Computed values

Q: What does rev-vdW-DF2//r2SCAN+rVV10 give for the reaction O-ZnEt* + H2O → O-Zn(OH)* + C2H6 (co-reactant's ligand exchange; following O-H* + ZnEt2 → O-ZnEt* + C2H6; the grafted Zn is bonded to one O and one OH of the surface) on hydroxylated bixbyite In$_{2}$O$_{3}$(111) with 3.4×10¹⁴ cm⁻² bridging OH groups (in-plane supercell area 1.78 nm²) (remark: not checked against measurements)?
A: The binding energy before reaction (negative if bound) is -0.92 eV, the reaction energy from separated reactants to separated products is -0.20 eV, the reaction energy from separated reactants to separated products, best site found is -0.60 eV, the reaction energy to the adsorbed product state, referenced to the separated reactants, before desorption is -0.50 eV and the product desorption energy is 0.30 eV.

Q: What does rev-vdW-DF2//r2SCAN+rVV10 give for the reaction Si3H8(g) → SiH(SiH3)2* + H* (dissociative adsorption; SiH(SiH3)2 goes to the Ge atom and H to the Si atom) at neighbouring atoms of two dimers in one row (bare Si and bare Ge) on clean silicon (001) surface with a 2×1 reconstruction (in-plane supercell area 2.36 nm²) (remark: not checked against measurements)?
A: The binding energy before reaction (negative if bound) is -0.76 eV.

Q: What does RPBE//r2SCAN+rVV10 give for the reaction N-AlMe(OiPr)* + H → N-AlMe* + iPrOH (ligand's removal by a hydrogen atom; following N-H* + AlMe2(OiPr) → N-AlMe(OiPr)* + CH4; the grafted Al is bonded to one N and one NH2 of the surface) on AlN(10$\bar{1}$0) with NH$_{2}$ on every surface Al and H on every surface N, one per atom (in-plane supercell area 0.93 nm²) (remark: not checked against measurements)?
A: The binding energy before reaction (negative if bound) is -0.03 eV, the reaction energy from separated reactants to separated products is -0.37 eV, the reaction energy to the adsorbed product state, referenced to the separated reactants, before desorption is 0.25 eV and the product desorption energy is -0.62 eV.

Q: What does HSE06-D3(BJ)//r2SCAN+rVV10 with a CCSD(T) cluster correction give for the etch step (*Si)3Si• + CH3Cl(g) → (*Si)3SiCl + CH3(g) (the dangling bond taking Cl from CH3Cl) on H-Si(111) surface with each top Si atom singly terminated (A$_{cell}$ = 1.15 nm²) (remark: not checked against measurements)?
A: The binding energy of the reactant to the surface (negative if bound) is -0.22 eV, the reaction energy from separated reactants to separated products is -0.59 eV, the E(adsorbed products) − E(separated reactants) is -0.63 eV and the desorption energy of the gas-phase product is 0.04 eV.

Task: estimate the ωB97M-V//r2SCAN+rVV10 with a CCSD(T) cluster correction result for the etch step (*O)Si(CH3)3 + HCl(g) → *OH + SiCl(CH3)3(g) (HCl breaking the last Si-O back bond) on α-cristobalite SiO2(101) with 2.4 OSiMe3 and 2.4 OH per nm² (1.63 nm² cell) (remark: not checked against measurements).
Answer: initial-state adsorption energy E$_{ads}$ (negative values indicate binding) -0.44 eV, reaction energy from the separated reactants to the separated products 0.16 eV, reaction energy to the adsorbed products, referenced to the separated reactants, excluding desorption -0.35 eV and E$_{des}$ of the gaseous product 0.51 eV

Q: What does RPBE//r2SCAN+rVV10 give for the reaction SiH3(g) + H* → SiH4(g) (abstraction by a radical) at a surface C atom on 4H-SiC(000$\bar{1}$) with an adlayer of H (A$_{cell}$ = 0.98 nm²) (remark: not checked against measurements)?
A: The initial-state adsorption energy ΔE$_{ads}$ (negative if energetically favourable) is 0.05 eV, the reaction energy from separated reactants to separated products is 0.36 eV, the ΔE$_{rxn}$ from separated reactants to products still adsorbed on the surface is 0.43 eV and the gaseous product desorption energy is -0.07 eV.

Q: What does ωB97M-V//r2SCAN+rVV10 with a CCSD(T) cluster correction give for the reaction Si2H6(g) + H* → SiH3* + SiH4(g) (exchange with a surface group; the two bonds swap partners) at a surface Ge atom on Ge(001)-(2×1):H (in-plane supercell area 2.56 nm²) (remark: not checked against measurements)?
A: The binding energy before reaction (negative if bound) is -0.50 eV, the reaction energy from separated reactants to separated products is -0.49 eV, the reaction energy to the adsorbed product state, referenced to the separated reactants, before desorption is -0.73 eV and the product desorption energy is 0.24 eV.

Q: What does rev-vdW-DF2//r2SCAN+rVV10 give for the etch step (*N)2(*NH)Si(SH) + H2O(g) → (*N)2Si(OH)(SH)···*NH2 (H2O adding across the Si-N back bond (to *NH)) on β-Si$_{3}$N$_{4}$(0001) surface with 6.0 NH$_{2}$ groups and 6.0 NH groups per nm² (A$_{cell}$ = 1.50 nm²) (remark: not checked against measurements)?
A: The binding energy of the reactant to the surface (negative if bound) is -0.40 eV and the product energy minus the sum of the isolated reactant energies is 0.71 eV.